Calculated properties

Calculations on NiO₆RhSr₂ (No. 87) with r2SCAN+U yield a mean Bader charge on strontium atoms of 1.64 e, a mean Bader charge on nickel atoms of 1.41 e, a mean Bader charge on rhodium atoms of 1.96 e and a mean Bader charge on oxygen atoms of -1.11 e. Calculations on Au₂IrLa₅ (No. 55) with r2SCAN yield a mean Bader charge on lanthanum atoms of 1.18 e, a mean Bader charge on iridium atoms of -2.09 e and a mean Bader charge on gold atoms of -1.89 e. With r2SCAN, we obtain for Mn2GeSe4 (Pnma) a mean Bader charge on manganese atoms of 1.20 e, a mean Bader charge on germanium atoms of 1.04 e and a mean Bader charge on selenium atoms of -0.86 e. With r2SCAN, we obtain for LaGa2Al3 (C2/m) a mean Bader charge on lanthanum atoms of 1.39 e, a mean Bader charge on gallium atoms of -1.56 e and a mean Bader charge on aluminum atoms of 0.58 e. Calculations on CrIrO₄ (No. 109) with r2SCAN+U yield a mean Bader charge on chromium atoms of 1.99 e, a mean Bader charge on iridium atoms of 2.00 e and a mean Bader charge on oxygen atoms of -1.00 e. With r2SCAN, we obtain for Hg3AsS4Cl (P63mc) a mean Bader charge on mercury atoms of 0.63 e, a mean Bader charge on arsenic atoms of 0.86 e, a mean Bader charge on sulfur atoms of -0.53 e and a mean Bader charge on chlorine atoms of -0.65 e. Calculations on FFeLiNaO₄P (No. 62) with r2SCAN+U yield a mean Bader charge on sodium atoms of 0.89 e, a mean Bader charge on lithium atoms of 0.91 e, a mean Bader charge on iron atoms of 1.54 e, a mean Bader charge on phosphorus atoms of 3.87 e, a mean Bader charge on oxygen atoms of -1.59 e and a mean Bader charge on fluorine atoms of -0.86 e. With r2SCAN, we obtain for Ga3Bi (Pm-3m) a mean Bader charge on gallium atoms of 0.03 e and a mean Bader charge on bismuth atoms of -0.08 e. Calculations on Pr5CuBi3 (P63/mcm) with r2SCAN+rVV10 yield a mean Bader charge on praseodymium atoms of 1.18 e, a mean Bader charge on copper atoms of -1.08 e and a mean Bader charge on bismuth atoms of -1.60 e. With r2SCAN, we obtain for Ge₂LaRu₂ (No. 139) a mean Bader charge on lanthanum atoms of 1.60 e, a mean Bader charge on ruthenium atoms of -0.60 e and a mean Bader charge on germanium atoms of -0.20 e. Calculations on Co₈MgNb₃ (No. 156) with r2SCAN yield a mean Bader charge on magnesium atoms of 1.58 e, a mean Bader charge on niobium atoms of 0.88 e and a mean Bader charge on cobalt atoms of -0.53 e. Calculations on Ba2Zn4In3Sn (P-4m2) with r2SCAN yield a mean Bader charge on barium atoms of 1.23 e, a mean Bader charge on zinc atoms of -0.27 e, a mean Bader charge on indium atoms of -0.31 e and a mean Bader charge on tin atoms of -0.43 e. Calculations on Al₇LaPd₂Y₂ (No. 166) with r2SCAN yield a mean Bader charge on lanthanum atoms of 1.47 e, a mean Bader charge on yttrium atoms of 1.43 e, a mean Bader charge on palladium atoms of -2.12 e and a mean Bader charge on aluminum atoms of -0.01 e. With r2SCAN+rVV10, we obtain for HgO₄Tl₈ (No. 12) a mean Bader charge on thallium atoms of 0.61 e, a mean Bader charge on mercury atoms of -0.12 e and a mean Bader charge on oxygen atoms of -1.18 e. Calculations on C₅H₈AgBrN₂ (No. 12) with r2SCAN+rVV10 yield a mean Bader charge on silver atoms of 0.36 e, a mean Bader charge on carbon atoms of 0.45 e, a mean Bader charge on nitrogen atoms of -1.34 e, a mean Bader charge on hydrogen atoms of 0.08 e and a mean Bader charge on bromine atoms of -0.59 e. With r2SCAN+U, we obtain for FNb₂O₇W (No. 65) a mean Bader charge on niobium atoms of 2.89 e, a mean Bader charge on tungsten atoms of 3.06 e, a mean Bader charge on oxygen atoms of -1.16 e and a mean Bader charge on fluorine atoms of -0.73 e. Calculations on AsSc₂Se (No. 166) with r2SCAN yield a mean Bader charge on scandium atoms of 1.64 e, a mean Bader charge on arsenic atoms of -1.83 e and a mean Bader charge on selenium atoms of -1.46 e. With r2SCAN, we obtain for Ga₃IrSn₂Y₃ (No. 189) a mean Bader charge on yttrium atoms of 1.60 e, a mean Bader charge on iridium atoms of -1.73 e, a mean Bader charge on gallium atoms of -0.04 e and a mean Bader charge on tin atoms of -1.48 e. Calculations on Cu₃YZr (No. 63) with r2SCAN yield a mean Bader charge on yttrium atoms of 1.67 e, a mean Bader charge on zirconium atoms of 1.30 e and a mean Bader charge on copper atoms of -0.99 e. Calculations on ZnSiO3 (Ibam) with r2SCAN yield a mean Bader charge on zinc atoms of 1.37 e, a mean Bader charge on silicon atoms of 3.34 e and a mean Bader charge on oxygen atoms of -1.57 e. With r2SCAN, we obtain for Ca2GeAs2 (P21/c) a mean Bader charge on calcium atoms of 1.43 e, a mean Bader charge on germanium atoms of -0.08 e and a mean Bader charge on arsenic atoms of -1.39 e. Calculations on Ag₂CsSe₄V (No. 40) with r2SCAN+rVV10 yield a mean Bader charge on cesium atoms of 0.83 e, a mean Bader charge on silver atoms of 0.27 e, a mean Bader charge on vanadium atoms of 1.41 e and a mean Bader charge on selenium atoms of -0.69 e. With r2SCAN+rVV10, we obtain for C17H18BrO2P (P-1) a mean Bader charge on carbon atoms of -0.12 e, a mean Bader charge on hydrogen atoms of 0.09 e, a mean Bader charge on phosphorus atoms of 3.21 e, a mean Bader charge on oxygen atoms of -1.34 e and a mean Bader charge on bromine atoms of -0.10 e. With r2SCAN+U+rVV10, we obtain for Rb6Mn3Br14 (P3) a mean Bader charge on rubidium atoms of 0.85 e, a mean Bader charge on manganese atoms of 1.35 e and a mean Bader charge on bromine atoms of -0.65 e.